Computed values

OH/NH-terminated β-Si3N4(0001) (6.0 and 6.0 nm⁻², respectively), recoil ejection of H from the surface, outward normal impulse on the hydrogen atom, bound to 1 surface oxygen atom and recessed 0.07 Å from the highest atom, 1.50 nm² simulation cell at 0 K; r2SCAN molecular dynamics (remark: not checked against measurements); outward kinetic energy left to the H once it has escaped (estimated after a recoil of 7.51 eV) 0.34 eV
Ru(0001), with a full layer of H in fcc hollows, recoil ejection of H from the surface, outward normal impulse on an outermost hydrogen atom bound to the surface via 3 ruthenium neighbors, 1.01 nm² simulation cell at 0 K; r2SCAN molecular dynamics (remark: not checked against measurements); outward kinetic energy left to the H once it has escaped (estimated after a recoil of 2.982 eV) 0.07 eV; outward kinetic energy left to the H once it has escaped (estimated after a recoil of 4.357 eV) 1.45 eV
silicon (100) (clean p(2×2) asymmetric-dimer starting surface, HF uptake 5.1 nm⁻²), recoil ejection of H from the surface, primary knock-on atom H in the topmost position, 1 H–Si bond to the slab, directed along the normal toward vacuum, 1.18 nm² cell, 0 K; r2SCAN molecular dynamics (remark: not checked against measurements); outward kinetic energy left to the H once it has escaped (estimated after a recoil of 3.707 eV) 0.09 eV; outward kinetic energy left to the H once it has escaped (estimated after a recoil of 5.213 eV) 1.65 eV